First-principles data

## BeSnAsP (space group I2₁2₁2₁), oxygen substituting for arsenic (O_As)
r2SCAN with HSE06 band edges results
zero-phonon line for electron capture in charge state 0: 1.15 eV
Franck–Condon relaxation energy on electron trapping by the 0 charge state: 0.39 eV
mean phonon energy ħω for electron capture at q = 0: 28 meV
HR factor S, lower limit (e⁻ capture, charge state 0): 13.8
classical barrier height Eb for radiationless electron capture at defect charge 0: 0.37 eV
peak emission energy Eem for electron capture at charge 0 (if radiative): 0.76 eV

## NbS₀.₅Se₁.₅ (space group P6₃/mmc), configurationally random alloy
r2SCAN+rVV10 results
mean magnitude of ms(Nb) inside atomic spheres: 0.47 Bohr magnetons

## Cd₂ZnSe₂S (space group Cmc2₁), (100) slab, outermost layer CdSe, subsurface ZnS
r2SCAN+rVV10 results
directionally averaged tensile surface stress: 0.6 N/m

## Zr0.625Sn0.375O2 (space group Pbcn), random alloy
HSE results
theoretical band gap Eg: 5.05 eV

## titanium oxide (TiO₂) (space group P4₂/mnm), Fᵢ migration, rutile, singly negative
r²SCAN results
remark: In r2SCAN a form with the displaced host atom further from the guest, or the host further rearranged, lies up to 0.2 eV below the lowest compact form
migration energy barrier along the [0 0 1] direction: 0.26 eV
upper bound on the 3D migration barrier: 0.58 eV

## TiGe₂O₆ (space group C2/c), aluminum substituting for titanium (Al_Ti)
r2SCAN with HSE06 band edges results
zero-phonon line for electron capture in charge state 0: 3.43 eV
Franck–Condon relaxation energy on electron trapping by the 0 charge state: 1.22 eV
mean phonon energy ħω for electron capture at q = 0: 62 meV
classical barrier height Eb for radiationless electron capture at defect charge 0: 1.00 eV
peak emission energy Eem for electron capture at charge 0 (if radiative): 2.21 eV
spectral width of the emission at T = 300 K (e⁻ capture, initial q = 0): 0.71 eV

## rubidium palladium hydride (Rb₃PdH₅) (space group P4/mbm), palladium-site vacancy (V_Pd)
HSE results
(+2/0) level relative to the valence band maximum: 1.98 eV
(+2/0) level's depth below the conduction band minimum: 1.82 eV
(0/-2) level relative to the valence band maximum: 3.36 eV
(0/-2) level's depth below the conduction band minimum: 0.45 eV

## SrSiO3 (space group Pm-3m), (210) surface, ending in half a plane of SrO over SiO2
r²SCAN results
E_surf: 0.57 J/m²